According to PBE, a free-standing 2D crystal of TaTe₄W has a density of states within about 0.2 eV of the Fermi level of 0.632 states/eV per atom.

At the revPBE level, C₂HfSi (#156) shows a hole mass (harmonic mean over directions) of 1.077 m_e.

According to r²SCAN, Ca₂CuO₃ (#71) (+1.2% shear strain between [001] and [100]) has a mean distance to the nearest neighbour of 2.053 Å, a shortest distance from O to its first shell of neighbours of 1.896 Å and a longest distance from O to its first shell of neighbours of 1.943 Å.

At the PBE+rVV10L level, Mn₃NRh (#221) (at 12 GPa) shows a lowest optical phonon at the zone centre (negative if imaginary) of -124.8 cm⁻¹.

At the PBE+D3(BJ) level, PdSeTe (#156) (+1% biaxial strain in the (11-20) plane) shows a strain normal to the (11-20) plane of -0.975 %.

At the PBEsol level, AlPtTa₆ (#200) (on the lattice of Mo6PtAl) shows a density of states within about 0.2 eV of the Fermi level of 1.154 states/eV per atom.

At the PBE level, Ta (Im-3m) shows an elastic constant C44 of 76.59 GPa, a Poisson's ratio (Hill average) of 0.349, a longitudinal speed of sound in a polycrystal of 4.141 km/s, a transverse speed of sound in a polycrystal of 1.994 km/s and an elastic Debye temperature of 253.4 K. Experiment gives it a C44 of 82 GPa (bcc), a Poisson's ratio of 0.342 (bcc, 298 K), a longitudinal speed of sound of 4100 m/s (bcc), a transverse speed of sound of 2.03 km/s and a Debye temperature of 245 K (bcc, calorimetric, approximate).

At the PBEsol level, a free-standing 2D crystal of MoTe₂ shows an electron affinity of 3.74 eV.

At the mBJ level, HfO₆TiZr (#156) shows a hole mass (harmonic mean over directions) of 0.772 m_e.

At the PBE level, a sheet of ZrSeTe shows a density of states within about 0.2 eV of the Fermi level of 0.217 states/eV per atom.

According to PBE, ferroelectric LiNbO3 (R3c) (+2.4% uniaxial strain along [0001], other dimensions held) has a mean distance to the nearest neighbour of 1.927 Å, a shortest distance from Li to its first shell of neighbours of 2.107 Å and a longest distance from Li to its first shell of neighbours of 2.274 Å.

At the rev-vdW-DF2 level, a sheet of SnBi2Se4 shows a mean distance to the nearest neighbour of 2.880 Å, a height between the outermost atoms of 10.90 Å, a lattice constant a of 4.147 Å and a mean distance from the Bi site to its 6 nearest neighbours of 2.980 Å.

At the PBE level, La₃O₆Sc (#156) shows a calculated band gap of 3.41 eV.

According to PBE, AlFeNP (#156) (remark: not the ground state) has a density of states within about 0.2 eV of the Fermi level of 0.711 states/eV per atom, a mean Fermi velocity of 2.738 10⁵ m/s, a spin polarisation near the Fermi level of -29.36 % and a largest spin moment on one atom of 3.206 μB.

According to RPBE, Ta6NbC7 (R-3m) has a calculated band gap of 0.00 eV.

According to PBEsol, CN₃Ti₄ (#221) (+1% uniaxial strain along [110]) has a volume of 9.5 Å³ per atom.

According to PBEsol, ordered Ba₀.₅Sr₀.₅HfO₃ (#123) (-3% biaxial strain in the (001) plane) has an energy relative to the unstrained cell of 36.40 meV/atom and a mean in-plane stress, positive in tension of -14.57 GPa.

At the r²SCAN level, h-BN (+2% biaxial strain in the (0001) plane) (remark: doubtful) shows a hole mass (harmonic mean over directions) of 1.015 m_e.

According to r²SCAN, Ga₄N₃P (#215) (on the lattice of Al4N3P) (remark: without LO-TO splitting) has a highest zone-center phonon frequency of 613 cm⁻¹.

According to rev-vdW-DF2, FeTe (Cmme) (+2.4% biaxial strain in the (001) plane) has a longest distance from Te to its first shell of neighbours of 2.539 Å and a strain normal to the (001) plane of -1.717 %.

At the PET-OMat-S (machine-learned potential) level, MnFe2Ni9 (P-3m1) (+1.5% uniaxial strain along [11-20]) shows an energy relative to the unstrained cell of 1.803 meV/atom and a uniaxial stress, positive in tension of 3.386 GPa.

At the HSE06 level, a free-standing 2D crystal of ordered Sn₀.₅Ge₀.₅Se (+3% biaxial strain in its plane) shows an ionization potential of 5.41 eV.

According to HSE06@PBE, GaNbO₄ (#65) (+1.5% biaxial strain in the (001) plane) has a calculated band gap of 3.44 eV.

At the PBEsol level, AuInSe₂ (#156) shows a density of states within about 0.2 eV of the Fermi level of 0.181 states/eV per atom.

At the PET-OMAD-S+D3(BJ) (machine-learned potential) level, pyrite-type RuS₂ (#205) (at 9 GPa) shows a lowest optical phonon at the zone centre (negative if imaginary) of 187.8 cm⁻¹.

According to PBEsol, Cu2GaBSi2 (P-6m2) has a volume of 13.6 Å³ per atom.

At the PBEsol level, AuPdSn₈ (#21) shows a lowest optical phonon at the zone centre (negative if imaginary) of 37.88 cm⁻¹.

According to LDA, AsMn₂ (#129) (spins ferromagnetic) has a density of states within about 0.2 eV of the Fermi level of 0.535 states/eV per atom, a spin polarisation near the Fermi level of -48.27 % and a largest spin moment on one atom of 3.119 μB. In the lab, AsMn2 (Cu2Sb (C38) type, P4/nmm) shows an ordered moment of 3.5 μB (for Mn, 298 K, B site, neutron diffraction).

According to RPBE, GaAlAs2 (Pmc21) (remark: doubtful: it includes the strain energy of another functional's geometry) has an energy relative to the Cm order of 0.502 meV/atom.

According to PBE, GaIn₅N₆ (#156) (+3% biaxial strain in the (11-20) plane) has a lattice constant a of 3.585 Å, a lattice constant c of 17.68 Å, a density of 6.309 g/cm³, a mean distance to the nearest neighbour of 2.147 Å, a shortest distance from In to its first shell of neighbours of 2.183 Å and a longest distance from In to its first shell of neighbours of 2.249 Å.

According to MACE-MPA-0 (machine-learned potential), ordered AgNaCl₁.₅Br₀.₅ (#25) has a volume of 23.8 Å³ per atom.

At the optB86b-vdW level, HfLi₂Se₆W (#146) shows a calculated smallest direct gap of 0.447 eV.